PBEsol gives InAl3N4 (space group P3m1) (under biaxial strain of +1% in the (0001) plane) a hole effective mass (harmonic mean over directions) of 0.797 m_e, a strain energy per atom of 2.514 meV per atom and an average in-plane normal stress (+ tensile, − compressive) of 3.548 GPa.

PBEsol gives Ba3SeTe2 (space group P3m1) (P3m1-type order, 12% pairs of dissimilar atoms) a formation enthalpy of -1.8 eV per atom.